First-principles data

Rh3LaO6 [No. 65]
functional: Boltzmann equation in r²SCAN
wave-like tunneling fraction of the lattice thermal conductivity at 300 K from the Boltzmann transport equation with r2SCAN: 1.47 %
mode-averaged phonon linewidth normalized by frequency at 300 K with the r2SCAN meta-GGA: 1.3 %

Al4Mn5CdAs4Se6 [No. 6]
functional: Boltzmann equation in r²SCAN
wave-like tunneling fraction of the lattice thermal conductivity at 300 K from the Boltzmann transport equation with r2SCAN: 2.28 %
mode-averaged phonon linewidth normalized by frequency at 300 K with the r2SCAN meta-GGA: 1.1 %